Simulation summary

gas-phase ion-pair formation e⁻ + WO2(OMe) → WO(OMe)⁺ + O⁻ + e⁻; PBE0-D3(BJ)//ωB97X-D3(BJ) (remark: not checked against measurements; a ground state's spin is unsure); thermodynamic threshold (T = 0 K): 13.43 eV